SrAuAs (No. 187), +1.6% isotropic strain within the (0001) plane by HSE06 -> mean density of states in a window of roughly ±0.2 eV centred on EF 0.027 states/eV per atom